Simulation summary

compound	space group	system	method	remark	result
Al1 Ga2 Se4 Te2 Tl3	No. 8	-	rVV10	-	volume 31.1 Å³/atom
CaPdNi3B	P6/mmm	Ga substituting for B, 1 in 6	r2SCAN meta-GGA	-	lattice constant a 5.088 Å; lattice constant c 7.190 Å; mean distance from the doped site to its 6 nearest neighbours 2.245 Å; change in volume per atom 2.863 %
Al5 As1 Se3 Te1	No. 44	-	PET-OMAD-S (machine-learned potential)	-	formation energy -0.39 eV/atom
La3ScZn4	P4/mmm	(110) surface, 9.8 Å film	DFT (PBEsol)	-	surface energy 0.94 J/m2
TiMoSi	Pnma	-	DFT (PBEsol)	-	density of states within about 0.4 eV of the Fermi level 0.521 states/eV per atom
Al1 In5 P4 Sb2	No. 1	ruthenium on the indium site (Ru_In) (site 1 of 5), 1 in 20	HSE06 hybrid DFT	doubtful: it includes the strain energy of another functional's geometry	substitution energy 1.18 eV
F2 Hf1 O6 P2	No. 164	isolated sheet, 3 layers	r2SCAN+D3(BJ)-ATM	-	cleavage energy 0.24 J/m2
Hf3 S6 Te4 Zr2	No. 1	-	BEEF-vdW	-	density of states within about 0.4 eV of the Fermi level 0.222 states/eV per atom
YbCu2	I41/amd	-	TM	-	density of states within about 0.4 eV of the Fermi level 0.507 states/eV per atom
In1 S1	No. 166	isolated sheet, 3 layers	HSE06+D3	-	mean distance to the nearest neighbour 2.518 Å; height between the outermost atoms 21.80 Å; mean spacing of the layers 8.349 Å
Ta4Ir	I4/m	-	r2SCAN meta-GGA	-	density of states within about 0.2 eV of the Fermi level 0.557 states/eV per atom
As1 Sc2 Te1	No. 12	-	DFT (PBEsol)	-	volume 22.1 Å³/atom
Ga4 Mo2 Zr1	No. 139	-	PET-OMat-S (machine-learned potential)	-	formation energy -0.27 eV/atom
O4 Pb1 Zr1(110) surface	No. 88	5.5 Å film	SOGGA	-	electron affinity 5.11 eV
MnAlTe4	P2/m	sheet, 1 layer	rev-vdW-DF2+SOC	-	largest spin moment on one atom 2.978 μB; largest orbital moment on one atom, in size 0.100 μB
Co3 Ni1	No. 59	-	HSE12s	doubtful: the cells may be in different spin or electronic states, so their differences needn't come from the stated change	density of states within about 0.2 eV of the Fermi level 0.263 states/eV per atom; spin polarisation near the Fermi level -22.10 %; largest spin moment on one atom 2.225 μB